Computed values

oxygen vacancy near the a-SiO2/a-InGaZnO4 interface, 3.2 Å into the amorphous SiO2 from interface 1, at a site bonded to 2 Si
functional: TASK
remark: one site in one model; one charge is only metastable; includes a wider rearrangement of the stack; not converged with the cell's size; the same calculation in HSE06 missed its lab check
+2/+1 CTL referenced to the VBM of amorphous InGaZnO4: 3.16 eV

gas-phase dissociative ionization e⁻ + RuCpEt(CO)2 → RuEt(CO)2⁺ + Cp + 2 e⁻
functional: B2GP-PLYP-D3(BJ)//ωB97X-D3(BJ)
remark: not checked against measurements
thermodynamic energy threshold E_thr at 0 K: 11.14 eV